Simulation summary

optB88-vdW//r2SCAN+rVV10 predicts that the reaction [C5H7O2]* + Zr(NMe2)4 → NMe2* + [C5H7O2]Zr(NMe2)3* (Zr(NMe2)4 = tetrakis(dimethylamido)zirconium) at a full inhibitor layer of acetylacetone (enol) (bound by Hacac → C5H7O2* + ½ H2; 2.7 per nm²), less one molecule per cell, on bare Cu(111) (1.48 nm² cell) (remark: not checked against measurements; a product has no bond to the surface, and might desorb) has a reaction energy before product desorption, relative to the separated reactants of -2.17 eV.

optB88-vdW//r2SCAN+rVV10 gives the reaction HfCp2Me2 → Hf(C5H5)2Me* + Me* (HfCp2Me2 = bis(cyclopentadienyl)dimethylhafnium) at a full inhibitor layer of aniline (bound by aniline → C6H6N* + ½ H2; 2.0 per nm²) on clean W(110) (1.48 nm² surface unit cell) (remark: not checked against measurements) a reaction energy before product desorption, relative to the separated reactants of 0.13 eV.

optB88-vdW//r2SCAN+rVV10 gives the reaction Ru(dmbd)(CO)3 → Ru(dmbd)(CO)2* + CO* (Ru(dmbd)(CO)3 = tricarbonyl(2,3-dimethylbutadiene)ruthenium) at a full inhibitor layer of aniline (bound by aniline → C6H6N* + ½ H2; 1.9 per nm²) on clean Ru(0001) (1.57 nm² surface unit cell) (remark: not checked against measurements) a reaction energy before product desorption, relative to the separated reactants of -3.53 eV.

RPBE//rev-vdW-DF2 gives the reaction AlI* → Al* + I* on Al/Ni-terminated NiAl(110) precovered with 3.2 I per nm² (0.94 nm² surface supercell) (remark: this method puts whole depositions too far uphill) a surface reaction energy ΔE, each adsorbate in its own cell of 0.96 eV.

RPBE//rev-vdW-DF2 predicts that the dissociation of adsorbed cyclo[CH(SiCl)CHCHCHCH] into adsorbed Cp and SiCl on the Si-terminated C49-TiSi2(021) surface (lattice parameters a < c < b) (remark: not checked against measurements) has a surface reaction energy ΔE, each adsorbate in its own cell of -0.10 eV.

HSE06-D3(BJ)//r2SCAN+rVV10 gives the reaction O-[C4H12NSi]* + Hf(MeCp)2Me2 → O-Hf(MeCp)2Me* + [C4H12NSi]Me (Hf(MeCp)2Me2 = dimethylbis(methylcyclopentadienyl)hafnium) at a full inhibitor layer of bis(dimethylamino)dimethylsilane (bound by SiMe2(NMe2)2 + H* → SiC4H12N* + C2H7N; 1.7 per nm²), less one molecule per cell, on a-HfO2 (6.7 OH/nm²) (1.19 nm² surface unit cell) (remark: not checked against measurements; one patch of a glass that a learned potential made; other bonds change too) a reaction energy before product desorption, relative to the separated reactants of -1.64 eV and an energy of the separated products relative to the separated reactants of -0.24 eV.

optB88-vdW//rev-vdW-DF2 gives the reaction Ir(EtCp)(CO)2* + O* → Ir(CO)2* + cyclo[C(CH2CH3)(O)CHCHCHCH]* on Ir(111) (remark: this method puts whole depositions too far uphill) a surface reaction energy ΔE, each adsorbate in its own cell of 0.18 eV.

optB88-vdW//rev-vdW-DF2 gives H loss from cyclo[C(CF3)CHC(CF3)OSiHO]* to the surface, giving cyclo[C(CF3)CHC(CF3)OSiO]* + H*, on Rh(111) (remark: not checked against measurements) a surface reaction energy ΔE, each adsorbate in its own cell of 0.22 eV.

RPBE//rev-vdW-DF2 predicts that the surface reaction NH2NH_ads → NHNH_ads + H_ads on single-crystal Ni(111) (remark: not checked against measurements) has a surface reaction energy ΔE, each adsorbate in its own cell of 0.26 eV.

HSE06-D3(BJ)//r2SCAN+rVV10 gives the reaction O-H* + Si2Cl6 → O-Si(SiCl3)Cl2* + HCl on methylated amorphous SiO2 (a model of SiOCH), with 2.8 Si-CH3 and 1.4 OH per nm² (1.45 nm² cell) (remark: not checked against measurements; one patch of a glass that a learned potential made; the slab may have a lower form) a reaction energy before product desorption, relative to the separated reactants of -0.89 eV, an energy of the separated products relative to the separated reactants of -0.75 eV and a byproduct desorption energy, E_des of 0.14 eV.

r2SCAN+rVV10 predicts that the reaction Si-N + NH3 → Si-NH2 + H-N of one molecule with one Si-N bond in Si3N4 with an amorphous structure (scission of a representative 1.84 Å bond, with 4 N around the attacked silicon and 3 Si around the leaving nitrogen, whose other bonds lie 102° and 118° from it) (remark: this method missed its lab check on reaction energies; a learned potential made the glass; other bonds change too) has an E(product) − E(empty glass) − E(free molecule) of 1.43 eV.

rev-vdW-DF2 predicts that the reaction Al(CH3)ClF* → Al(CH3)Cl* + F* on Al-terminated Al3Ta(110) (remark: this method puts whole depositions too far uphill) has a surface reaction energy ΔE, each adsorbate in its own cell of 0.70 eV.